Calculated properties

Formula, Space group, System, Functional, Remark, Result
BaNiGeO, P4/nmm, compare: mixture, DFT (PBEsol), -, volume calculated with the PBEsol functional 17.39 Å^3/atom; energy of formation ΔEf (GGA-PBEsol) -1.421 eV per atom; largest atomic magnetic moment calculated with the PBEsol functional 0.00 Bohr magnetons
Ba2CaB2N4, C2/m, (001) surface, r²SCAN+rVV10, may be polar, surface formation energy 0.85 J/m2